Simulation summary

Mg2Cd2ZnS5 [P1], P1 order with 60% unlike pairs | r2SCAN | effective mass of electrons 0.23 m0
C3H12AlN [No. 160] | r2SCAN | effective mass of electrons 1.63 m0
caesium hydride [No. 221], (111) in-plane biaxial strain of +3% | WC (remark: doubtful) | effective mass of electrons 0.40 m0
LiFeS2 [I-42d] | r2SCAN | effective mass of electrons 1.59 m0